## Co(CO)2(NO)(a) → Co(CO)(NO)(a) + CO(a) at the Si-terminated CoSi2(111) surface
harmonic transition-state theory on rev-vdW-DF2 results
remark: this method missed its lab check on barriers; no saddle, as the path falls straight to the products; a reactant or product has no intact minimum
base-10 logarithm of the per-site reverse rate constant in s⁻¹ at 300 °C and unit coverages: 5.4

## dissociative attachment process e + InF2 → F + InF⁻ in the gas phase
PBE0-D3(BJ)//ωB97X-D3(BJ) results
remark: not checked against measurements
minimum energy thermochemically required for the reaction at 0 K: 2.24 eV

## amorphous In-Ga oxide (In:Ga = 1:2), Ga atom (bonded to 6 O; to 5 O without the defect; 3.55 Å from the defect) at an O vacancy (charge +2; the missing O was bonded to 1 In and 2 Ga; nearest metals In at 1.9 Å, Ga at 2.0 Å, Ga at 2.1 Å, In at 3.3 Å and In at 3.4 Å)
LAK on r²SCAN geometries results
remark: such values missed their lab check; a learned potential made the glass; includes a lasting rearrangement of the glass
⁷¹Ga C_Q: -7.9 MHz

## cyclo-[CH2CH2CH2CH2CH2] on Si-terminated NiSi2(111)
r²SCAN+rVV10//rev-vdW-DF2 results
remark: the same calculation in rev-vdW-DF2 missed its lab check
chemisorption or physisorption energy (negative if bound): -0.41 eV
formation energy with CH4(g) and H2(g) as reference states: 3.52 eV